Calculated properties

Calculations on the 99Ru Mössbauer spectrum of Ni8RuS8 [#225] with r²SCAN yield an isomer shift against Ru metal (Ru) of -0.53 mm/s and a quadrupole coupling (Ru) of 0.00 mm/s.
With r²SCAN, we obtain for the 99Ru Mössbauer spectrum of V6RuRh5 [#10] an isomer shift against Ru metal (Ru) of 0.19 mm/s, a quadrupole coupling (Ru) of -0.21 mm/s, a field gradient Vzz (Ru) of -2.66 ×10²¹ V/m² and a field gradient's asymmetry (Ru) of 0.88.